Computed values

CsDyMgTe3 [Cmcm]; r2SCAN+rVV10 (remark: 4f moments left out); net moment 0.00 μB/atom
CaTi₃O₇ [No. 62]; HSE; computed least direct gap 4.64 eV
rutile tin(IV) oxide [No. 136]; r²SCAN (remark: without LO-TO splitting); top optical phonon 764 cm-1; vs experiment: highest zone-centre phonon = 776 cm⁻¹ (rutile, single crystal, B2g, Raman)
ThGeO4 [I41/a]; r2SCAN+rVV10; density 8.05 g/cm³; energy above competing phases 1 meV/atom; cohesive energy 6.71 eV/atom; vs experiment: density = 7.98 g/cm³ (scheelite (α), directly measured density)